Relaxed structures from a DFT study of WF6 adsorbed on α-quartz SiO2(10-10) with 7.6 vicinal silanols per nm²

They can include metastable forms and reference structures, such as a clean host or a free molecule. Learned potentials proposed many of the starting structures, and made any amorphous part.

A slab (F6H20O70Si30W), relaxed in r2SCAN+rVV10 with the first 50 atoms held:
127
Lattice="11.1211 0 0 0.9374 11.7659 0 0 0 30" pbc="T T F"
O 2.27 1.44 5
O 9.13 3.794 5
O 4.869 6.147 5
O 11.729 8.5 5
O 7.468 10.853 5
H 1.326 1.627 5.058
H 8.186 3.98 5.058
H 3.925 6.333 5.058
H 10.785 8.686 5.058
H 6.524 11.04 5.058
H 9.507 0.821 5.15
H 5.245 3.174 5.15
H 0.985 5.527 5.15
H 7.845 7.88 5.15
H 3.584 10.234 5.15
O 10.154 1.363 5.607
O 5.894 3.716 5.607
O 1.633 6.069 5.607
O 8.493 8.422 5.607
O 4.232 10.776 5.607
Si 2.844 0.477 6.166
Si 9.704 2.83 6.166
Si 5.443 5.183 6.166
Si 1.182 7.536 6.166
Si 8.042 9.889 6.166
O 4.239 1.069 6.729
O 11.099 3.422 6.729
O 6.838 5.776 6.729
O 2.577 8.129 6.729
O 9.437 10.482 6.729
O 1.736 0.404 7.335
O 8.596 2.757 7.335
O 4.335 5.111 7.335
O 11.195 7.464 7.335
O 6.935 9.817 7.335
O 6.589 1.14 7.897
O 2.328 3.493 7.897
O 9.188 5.846 7.897
O 4.928 8.199 7.897
O 11.788 10.553 7.897
Si 5.005 1.33 8.123
Si 0.744 3.684 8.123
Si 7.604 6.037 8.123
Si 3.343 8.39 8.123
Si 10.203 10.743 8.123
Si 8.002 1.723 8.425
Si 3.741 4.076 8.425
Si 10.601 6.429 8.425
Si 6.34 8.782 8.425
Si 2.079 11.135 8.425
O 9.004 0.482 8.652
O 4.743 2.835 8.651
O 0.484 5.189 8.651
O 7.344 7.542 8.652
O 3.083 9.895 8.651
O 4.452 0.283 9.22
O 11.312 2.638 9.22
O 7.043 4.989 9.216
O 2.79 7.344 9.223
O 9.647 9.695 9.218
O 0.941 0.156 9.817
O 7.8 2.508 9.817
O 3.54 4.861 9.818
O 10.401 7.213 9.818
O 6.142 9.568 9.817
Si 0.598 1.623 10.404
Si 7.453 3.976 10.4
Si 3.206 6.33 10.406
Si 10.065 8.683 10.4
Si 5.803 11.036 10.402
O 8.771 4.554 11.142
O 4.533 6.901 11.14
O 11.393 9.254 11.132
O 7.125 11.606 11.146
O 1.917 2.19 11.156
O 10.451 1.503 11.395
O 6.192 3.847 11.398
O 1.954 6.206 11.416
O 8.811 8.561 11.406
O 4.542 10.913 11.401
O 4.271 2.293 12.397
O 11.133 4.636 12.357
O 6.885 7.001 12.384
O 2.619 9.355 12.385
O 9.474 11.705 12.396
Si 6.95 0.193 12.524
Si 2.683 2.542 12.532
Si 9.55 4.896 12.513
Si 5.298 7.255 12.518
Si 1.033 9.612 12.509
Si 9.991 0.612 12.67
Si 5.725 2.962 12.674
Si 1.458 5.31 12.675
Si 8.338 7.668 12.674
Si 4.073 10.021 12.671
O 6.764 1.748 12.894
O 2.493 4.095 12.909
O 9.374 6.452 12.893
O 5.114 8.81 12.889
O 11.972 11.168 12.874
O 2.137 1.584 13.741
O 9.001 3.944 13.724
O 4.746 6.302 13.726
O 11.591 8.668 13.722
O 7.333 11.006 13.733
H 2.836 0.03 14.011
O 10.13 1.498 14.013
H 1.204 1.635 14.002
H 9.7 2.378 14.02
O 5.863 3.855 14.012
H 8.07 4.008 13.988
H 5.43 4.734 14.019
O 1.54 6.191 14.023
H 3.835 6.418 14.034
H 1.123 7.075 14.013
O 8.468 8.558 14.015
H 10.657 8.735 13.981
H 8.034 9.436 14.021
O 4.205 10.915 14.011
H 6.401 11.07 13.995
F 3.126 8.396 15.276
F 1.811 10.6 15.773
F 0.901 8.316 16.628
W 2.488 9.231 16.796
F 4.075 10.13 16.985
F 3.16 7.852 17.809
F 1.85 10.043 18.314

A slab (F6H20O70Si30W), relaxed in r2SCAN+rVV10 with the first 50 atoms held:
127
Lattice="11.1211 0 0 0.9374 11.7659 0 0 0 30" pbc="T T F"
O 2.27 1.44 5
O 9.13 3.794 5
O 4.869 6.147 5
O 11.729 8.5 5
O 7.468 10.853 5
H 1.326 1.627 5.058
H 8.186 3.98 5.058
H 3.925 6.333 5.058
H 10.785 8.686 5.058
H 6.524 11.04 5.058
H 9.507 0.821 5.15
H 5.245 3.174 5.15
H 0.985 5.527 5.15
H 7.845 7.88 5.15
H 3.584 10.234 5.15
O 10.154 1.363 5.607
O 5.894 3.716 5.607
O 1.633 6.069 5.607
O 8.493 8.422 5.607
O 4.232 10.776 5.607
Si 2.844 0.477 6.166
Si 9.704 2.83 6.166
Si 5.443 5.183 6.166
Si 1.182 7.536 6.166
Si 8.042 9.889 6.166
O 4.239 1.069 6.729
O 11.099 3.422 6.729
O 6.838 5.776 6.729
O 2.577 8.129 6.729
O 9.437 10.482 6.729
O 1.736 0.404 7.335
O 8.596 2.757 7.335
O 4.335 5.111 7.335
O 11.195 7.464 7.335
O 6.935 9.817 7.335
O 6.589 1.14 7.897
O 2.328 3.493 7.897
O 9.188 5.846 7.897
O 4.928 8.199 7.897
O 11.788 10.553 7.897
Si 5.005 1.33 8.123
Si 0.744 3.684 8.123
Si 7.604 6.037 8.123
Si 3.343 8.39 8.123
Si 10.203 10.743 8.123
Si 8.002 1.723 8.425
Si 3.741 4.076 8.425
Si 10.601 6.429 8.425
Si 6.34 8.782 8.425
Si 2.079 11.135 8.425
O 9.004 0.482 8.652
O 4.744 2.836 8.651
O 0.484 5.189 8.652
O 7.344 7.542 8.652
O 3.082 9.895 8.652
O 4.45 0.283 9.218
O 11.304 2.636 9.216
O 7.05 4.991 9.222
O 2.787 7.341 9.217
O 9.65 9.695 9.219
O 0.94 0.155 9.816
O 7.8 2.508 9.817
O 3.541 4.86 9.818
O 10.403 7.214 9.818
O 6.139 9.568 9.817
Si 0.594 1.623 10.399
Si 7.467 3.977 10.405
Si 3.205 6.33 10.399
Si 10.065 8.683 10.402
Si 5.796 11.036 10.403
O 1.912 2.2 11.14
O 8.796 4.549 11.135
O 4.532 6.902 11.13
O 11.387 9.254 11.144
O 7.114 11.605 11.152
O 10.453 1.494 11.397
O 6.217 3.855 11.418
O 1.95 6.209 11.405
O 8.803 8.563 11.4
O 4.528 10.915 11.394
O 4.275 2.283 12.353
O 11.147 4.645 12.379
O 6.881 7.002 12.379
O 2.615 9.352 12.396
O 9.468 11.703 12.39
Si 6.944 0.188 12.529
Si 2.692 2.544 12.51
Si 9.561 4.902 12.512
Si 5.295 7.258 12.507
Si 1.027 9.606 12.523
Si 9.984 0.608 12.672
Si 5.721 2.956 12.674
Si 1.478 5.314 12.672
Si 8.335 7.668 12.667
Si 4.069 10.025 12.669
O 6.756 1.741 12.907
O 2.516 4.099 12.89
O 9.378 6.458 12.882
O 5.113 8.814 12.873
O 11.961 11.161 12.894
O 2.145 1.591 13.722
O 9.007 3.951 13.721
O 4.735 6.314 13.719
O 11.593 8.653 13.731
O 7.334 10.995 13.736
H 2.843 0.026 14.018
O 10.115 1.5 14.011
H 1.214 1.656 13.987
H 9.683 2.38 14.014
O 5.801 3.834 14.024
H 8.097 4.072 14.031
H 5.387 4.721 14.013
O 1.602 6.203 14.014
H 3.803 6.38 13.981
H 1.169 7.081 14.018
O 8.465 8.559 14.009
H 10.661 8.716 13.991
H 8.033 9.44 14.009
O 4.21 10.912 14.011
H 6.4 11.047 13.995
F 7.413 6.038 15.264
F 6.081 8.227 15.787
F 5.202 5.926 16.631
W 6.779 6.857 16.794
F 8.358 7.772 16.977
F 7.473 5.479 17.793
F 6.142 7.651 18.322

A slab (F6H20O70Si30W), relaxed in r2SCAN+rVV10 with the first 50 atoms held:
127
Lattice="11.1211 0 0 0.9374 11.7659 0 0 0 30" pbc="T T F"
O 2.27 1.44 5
O 9.13 3.794 5
O 4.869 6.147 5
O 11.729 8.5 5
O 7.468 10.853 5
H 1.326 1.627 5.058
H 8.186 3.98 5.058
H 3.925 6.333 5.058
H 10.785 8.686 5.058
H 6.524 11.04 5.058
H 9.507 0.821 5.15
H 5.245 3.174 5.15
H 0.985 5.527 5.15
H 7.845 7.88 5.15
H 3.584 10.234 5.15
O 10.154 1.363 5.607
O 5.894 3.716 5.607
O 1.633 6.069 5.607
O 8.493 8.422 5.607
O 4.232 10.776 5.607
Si 2.844 0.477 6.166
Si 9.704 2.83 6.166
Si 5.443 5.183 6.166
Si 1.182 7.536 6.166
Si 8.042 9.889 6.166
O 4.239 1.069 6.729
O 11.099 3.422 6.729
O 6.838 5.776 6.729
O 2.577 8.129 6.729
O 9.437 10.482 6.729
O 1.736 0.404 7.335
O 8.596 2.757 7.335
O 4.335 5.111 7.335
O 11.195 7.464 7.335
O 6.935 9.817 7.335
O 6.589 1.14 7.897
O 2.328 3.493 7.897
O 9.188 5.846 7.897
O 4.928 8.199 7.897
O 11.788 10.553 7.897
Si 5.005 1.33 8.123
Si 0.744 3.684 8.123
Si 7.604 6.037 8.123
Si 3.343 8.39 8.123
Si 10.203 10.743 8.123
Si 8.002 1.723 8.425
Si 3.741 4.076 8.425
Si 10.601 6.429 8.425
Si 6.34 8.782 8.425
Si 2.079 11.135 8.425
O 4.744 2.836 8.648
O 9.006 0.482 8.652
O 0.484 5.189 8.652
O 7.342 7.542 8.655
O 3.083 9.895 8.652
O 4.462 0.29 9.232
O 11.302 2.631 9.206
O 7.053 4.988 9.221
O 2.803 7.345 9.23
O 9.625 9.691 9.203
O 0.949 0.156 9.818
O 7.801 2.502 9.818
O 3.55 4.86 9.818
O 10.389 7.212 9.815
O 6.127 9.573 9.818
Si 0.628 1.635 10.388
Si 7.482 3.976 10.401
Si 3.224 6.329 10.412
Si 10.036 8.68 10.389
Si 5.815 11.043 10.414
O 1.972 2.224 11.077
O 8.82 4.539 11.115
O 4.558 6.887 11.145
O 11.358 9.266 11.109
O 7.134 11.591 11.172
O 10.522 1.533 11.424
O 6.242 3.856 11.425
O 1.976 6.204 11.424
O 8.786 8.554 11.399
O 4.547 10.954 11.423
O 4.302 2.288 12.346
O 2.601 9.306 12.266
O 9.518 11.739 12.328
O 11.168 4.634 12.364
O 6.892 7.003 12.424
Si 6.997 0.193 12.527
Si 2.719 2.548 12.47
Si 9.582 4.884 12.497
Si 5.305 7.254 12.531
Si 1.021 9.588 12.478
Si 4.028 9.978 12.598
Si 10.036 0.61 12.665
Si 5.745 2.959 12.681
Si 1.492 5.308 12.687
Si 8.357 7.657 12.683
O 5.113 8.828 12.846
O 6.768 1.735 12.924
O 2.517 4.079 12.906
O 9.392 6.437 12.865
O 12 11.147 12.853
O 2.151 1.537 13.634
O 9.029 3.925 13.7
O 4.737 6.329 13.747
O 11.611 8.638 13.69
O 7.48 10.975 13.747
H 2.694 0.092 13.855
O 10.156 1.469 14.025
H 1.25 1.634 13.983
H 9.729 2.35 14.037
O 5.83 3.844 14.025
H 8.113 4.019 14.001
H 5.397 4.721 14.035
O 1.598 6.182 14.035
H 1.191 7.071 14.042
O 8.542 8.53 14.026
H 10.69 8.709 13.989
H 8.128 9.418 14.05
O 3.981 10.916 13.958
H 3.839 6.476 14.081
H 6.649 11.074 14.224
F 3.392 8.765 15.091
F 5.522 9.8 15.589
F 2.172 11.083 15.685
F 3.38 0.302 16.119
W 3.791 10.283 16.125
F 2.664 9.367 17.268
F 4.663 10.369 17.75
